Simulation summary

## La2RuAlO6 (space group P4/mmm)
LDA results
formation energy from the elements: -3.03 eV/atom